PBEsol gives Si: silicon with 3 H added and 1 Si removed, in charge state +1, structure 14206b a ΔE vs. initial structure of -1.31 eV.